SiCl2 on unpassivated C54-TiSi2(001), non-dissociative adsorption, θ = 0.64 nm⁻² by r2SCAN+rVV10 (remark: not checked against measurements; the thin slab distorts; the surface is metastable, as it has a lower form; at best metastable, as a reacted form is lower in r2SCAN+rVV10) => binding energy to the surface (negative if bound) -3.15 eV